{"formula": "MoRb2Cl4Br2", "sg": "I4/mmm", "xc": "MACE-MPA-0 (machine-learned potential)", "lowest optical phonon at the zone centre (negative if imaginary) [cm⁻¹]": 13.46}